Crystal & Case & Functional & Remark & Result \\
\hline
Zr at the Σ19 (116)[1-10] symmetric tilt grain boundary in bcc Mo & one solute atom per 0.61 nm² & PBEsol & only its sign in r2SCAN was checked against measurements & solute-induced change in the work of separation per solute atom in the Rice-Wang model, solute staying where cleavage leaves it (negative = embrittling) 0.72 eV \\
Mo replacing Ru at the coincidence heterointerface of RuAl(110) and the Ta-terminated (0001) face of WC-prototype TaN & A = 1.51 nm² per solute, coincidence lattice of 6:10 surface meshes, azimuthal rotation 24.7°, TaN strained by 1.6% and -0.5% & PBEsol & the same calculation in r2SCAN missed its lab check; an idealized interface, with no sites tried inside the TaN; the conductor would break within itself first & Rice-Wang ΔW_sep per solute, solute retained on the cleaved TaN surface (< 0 embrittling) 0.70 eV \\
interstitial O at the (11-22) twin boundary in WC-type TaN & one solute atom per 0.84 nm² & RPBE & not checked against measurements & Rice-Wang embrittlement energy per solute atom, signed negative for embrittlers and positive for cohesion enhancers, solute at its lowest-energy site on either fracture surface -1.66 eV \\
Ti at the coincidence boundary between Ir (111) and hexagonal wurtzite AlN (000-1) terminated by N & A = 0.77 nm² per solute, coincidence lattice of 4:3 surface meshes, azimuthal rotation 30°, AlN strained by 1% and 1% & r2SCAN & this method missed its lab check; an idealized interface, with no sites tried inside the AlN; the fracture surfaces are metastable & change in ideal work of separation per segregant atom, Rice-Wang thermodynamic model, segregant on the Ir fracture surface (negative if embrittling) -1.52 eV; change in work of separation per unit area (solute on the Ir fracture surface) -0.32 J/m² \\